A Fe atom occupying a Hf lattice site (Fe_Hf) in zircon-type HfSiO4 (charge -1, spin 5/2, about D2d symmetry, nucleus: Si with 4 O at 1.61 to 1.64 Å, 2.99 Å from the atom with the most spin, mean of 2 alike) was studied in r2SCAN on HSE06 geometries (remark: the isotropic part lacks core polarization), where its ²⁹Si isotropic hyperfine coupling constant equals 1.43 MHz and its silicon-29 dipolar hyperfine coupling constant (A∥ − A_iso)/2 equals -0.50 MHz.